[r2SCAN+rVV10] spinel zinc rhodium oxide (100) covered by monoclinic Co2Al9(001) (remark: this method failed a lab check: work of separation): work of separation = 5.54 J/m²
[r2SCAN+rVV10] orthorhombic titanium monosilicide (210) covered by rhombohedral Pt3Te4(0001): work of separation = 1.10 J/m², shortest distance across = 2.62 Å, contact potential = 0.34 eV
[r2SCAN+rVV10] monoclinic niobium ditelluride (20-1) covered by monoclinic Ir4Si5(100): work of separation = 1.13 J/m², shortest distance across = 2.59 Å, contact potential = -0.39 eV
[r2SCAN+rVV10] h-YInO3(10-10) covered by tetragonal Ti4O5(100) (remark: this method failed a lab check: work of separation): work of separation = 2.86 J/m²